PBEsol on HSE06 geometries run on 4H-CSi, complex of carbon-site fluorine and silicon-site titanium, 4H polytype, charge 0, spin 1/2, on the hexagonal site of Si and the quasi-cubic site of C, about Cs symmetry, nucleus: Si with 4 C at 1.87 to 1.90 Å, 3.25 Å from the atom with the most spin, mean of 2 alike finished: integrated spin magnetization in the atom's Voronoi volume = 0.001 electrons
PBEsol on HSE06 geometries run on monoclinic HfO2 [P21/c], complex of oxygen-site sulfur and hafnium-site silicon, charge -1, spin 1/2, on the O site with 4 Hf at a mean 2.20 Å, about C1 symmetry, nucleus: Si with 3 O at 1.66 to 1.70 Å and 1 S at 2.26 Å, part of the defect and with the most spin (remark: this charge is never the stable one) finished: integrated spin magnetization in the atom's Voronoi volume = 0.325 electrons